- molybdenum monocarbide (P-6m2, No. 187), Ni solute, chemical-potential range limited by precipitation of the pure elements or by vacancies forming spontaneously, without other compounds as competing phases: r²SCAN (remark: not checked against measurements) activation energy for interstitial diffusion at equilibrium under Mo-rich conditions, referenced to the most stable site 4.57 eV, activation energy for interstitial diffusion at equilibrium under C-rich conditions, referenced to the most stable site 5.00 eV
- niobium monocarbide (Fm-3m, No. 225), Si solute, chemical-potential range limited by precipitation of the pure elements or by vacancies forming spontaneously, without other compounds as competing phases: r²SCAN (remark: not checked against measurements; this route is in doubt) activation energy for interstitial diffusion at equilibrium under Nb-rich conditions, referenced to the most stable site 6.82 eV, activation energy for interstitial diffusion at equilibrium under C-rich conditions, referenced to the most stable site 6.88 eV
- hafnium carbide (Fm-3m, No. 225), Mn solute, chemical-potential range limited by precipitation of the pure elements or by vacancies forming spontaneously, without other compounds as competing phases: PBEsol on r²SCAN geometries (remark: not checked against measurements) activation energy for interstitial diffusion at equilibrium under Hf-rich conditions, referenced to the most stable site 4.56 eV, activation energy for interstitial diffusion at equilibrium under C-rich conditions, referenced to the most stable site 5.78 eV
- iridium oxide (P4_2/mnm, No. 136), Ga solute, chemical-potential range limited by precipitation of the pure elements or by vacancies forming spontaneously, without other compounds as competing phases: r²SCAN (remark: not checked against measurements) activation energy for interstitial diffusion at equilibrium under Ir-rich conditions, referenced to the most stable site 4.80 eV, activation energy for interstitial diffusion at equilibrium under O-rich conditions, referenced to the most stable site 7.66 eV
- iridium monosilicide (Pnma, No. 62), Be solute, chemical-potential range limited by precipitation of the pure elements or by vacancies forming spontaneously, without other compounds as competing phases: RPBE on r²SCAN geometries (remark: not checked against measurements) activation energy for interstitial diffusion at equilibrium under Ir-rich conditions, referenced to the most stable site 1.64 eV, activation energy for interstitial diffusion at equilibrium under Si-rich conditions, referenced to the most stable site 1.83 eV
- palladium silicide (P-62m, No. 189), Ag solute, chemical-potential range limited by precipitation of the pure elements or by vacancies forming spontaneously, without other compounds as competing phases: RPBE on r²SCAN geometries (remark: not checked against measurements; this route is in doubt) activation energy for interstitial diffusion at equilibrium under Pd-rich conditions, referenced to the most stable site 4.07 eV, activation energy for interstitial diffusion at equilibrium under Si-rich conditions, referenced to the most stable site 3.87 eV
- Ta2C (P-3m1), dissolved Nb, rich limits set by the pure elements or spontaneous vacancies, ignoring other compounds: optB86b-vdW on r²SCAN geometries (remark: not checked against measurements; a lower, disordered structure isn't counted; this route is in doubt) activation energy for interstitial diffusion at equilibrium under Ta-rich conditions, referenced to the most stable site 10.45 eV, activation energy for interstitial diffusion at equilibrium under C-rich conditions, referenced to the most stable site 11.45 eV
- Ta4N5 (I4/m, No. 87), Fe solute, chemical-potential range limited by precipitation of the pure elements or by vacancies forming spontaneously, without other compounds as competing phases: optB86b-vdW on r²SCAN geometries (remark: not checked against measurements; this route is in doubt) activation energy for interstitial diffusion at equilibrium under Ta-rich conditions, referenced to the most stable site 5.39 eV, activation energy for interstitial diffusion at equilibrium under N-rich conditions, referenced to the most stable site 6.17 eV
- zirconium disilicide (Cmcm, No. 63), Li solute, chemical-potential range limited by precipitation of the pure elements or by vacancies forming spontaneously, without other compounds as competing phases: PBEsol on r²SCAN geometries (remark: not checked against measurements) activation energy for interstitial diffusion at equilibrium under Zr-rich conditions, referenced to the most stable site 3.56 eV, activation energy for interstitial diffusion at equilibrium under Si-rich conditions, referenced to the most stable site 2.71 eV
- ditungsten carbide (P-31m, No. 162), Zn solute, chemical-potential range limited by precipitation of the pure elements or by vacancies forming spontaneously, without other compounds as competing phases: PBEsol on r²SCAN geometries (remark: not checked against measurements) activation energy for interstitial diffusion at equilibrium under W-rich conditions, referenced to the most stable site 4.45 eV, activation energy for interstitial diffusion at equilibrium under C-rich conditions, referenced to the most stable site 4.56 eV
- tungsten mononitride (Pm-3m, No. 221), Be solute, chemical-potential range limited by precipitation of the pure elements or by vacancies forming spontaneously, without other compounds as competing phases: r²SCAN (remark: not checked against measurements) activation energy for interstitial diffusion at equilibrium under W-rich conditions, referenced to the most stable site 6.11 eV, activation energy for interstitial diffusion at equilibrium under N-rich conditions, referenced to the most stable site 6.11 eV
- VN (P-6m2), dissolved Os, rich limits set by the pure elements or spontaneous vacancies, ignoring other compounds: PBEsol on r²SCAN geometries (remark: not checked against measurements) activation energy for interstitial diffusion at equilibrium under V-rich conditions, referenced to the most stable site 11.03 eV, activation energy for interstitial diffusion at equilibrium under N-rich conditions, referenced to the most stable site 13.79 eV
- divanadium nitride (P-31m, No. 162), Si solute, chemical-potential range limited by precipitation of the pure elements or by vacancies forming spontaneously, without other compounds as competing phases: PBEsol on r²SCAN geometries (remark: not checked against measurements) activation energy for interstitial diffusion at equilibrium under V-rich conditions, referenced to the most stable site 3.65 eV, activation energy for interstitial diffusion at equilibrium under N-rich conditions, referenced to the most stable site 5.34 eV
- Nb4N3 (I4/mmm), dissolved Cr, rich limits set by the pure elements or spontaneous vacancies, ignoring other compounds: PBEsol on r²SCAN geometries (remark: not checked against measurements) activation energy for interstitial diffusion at equilibrium under Nb-rich conditions, referenced to the most stable site 5.98 eV, activation energy for interstitial diffusion at equilibrium under N-rich conditions, referenced to the most stable site 8.02 eV
- ruthenium monosilicide (Pm-3m, No. 221), Al solute, chemical-potential range limited by precipitation of the pure elements or by vacancies forming spontaneously, without other compounds as competing phases: RPBE on r²SCAN geometries (remark: not checked against measurements) activation energy for interstitial diffusion at equilibrium under Ru-rich conditions, referenced to the most stable site 8.22 eV, activation energy for interstitial diffusion at equilibrium under Si-rich conditions, referenced to the most stable site 7.75 eV
- molybdenum disilicide (I4/mmm, No. 139), Co solute, chemical-potential range limited by precipitation of the pure elements or by vacancies forming spontaneously, without other compounds as competing phases: optB86b-vdW on r²SCAN geometries (remark: not checked against measurements; may not be converged with the cell's size; this route is in doubt) activation energy for interstitial diffusion at equilibrium under Mo-rich conditions, referenced to the most stable site 3.83 eV, activation energy for interstitial diffusion at equilibrium under Si-rich conditions, referenced to the most stable site 4.79 eV